Compound	Space group	Method	Enthalpy of formation [eV per atom]
RuY3O7	C2221, no. 20	r2SCAN meta-GGA	-3.06